formula	space group	method	volume [Å^3/atom]
LaPtPdAu	Pmmm, orthorhombic	TPSS	19.3